Computed values

AlSbO₄ in P3₁21, No. 152, -3% (0001) biaxial strain by PBE+D3 -> calculated Eg (direct) 2.335 eV
CdZnW₂O₈ in P2, No. 3 by PBE -> calculated Eg (direct) 3.022 eV
HgBe3S2Se2 in Pmm2, -2% biaxial strain in the (010) plane by GW (G₀W₀@PBE) -> calculated Eg (direct) 2.326 eV
H₂SeO₃ in P1, No. 1 by GW (G₀W₀@PBE) -> calculated Eg (direct) 7.030 eV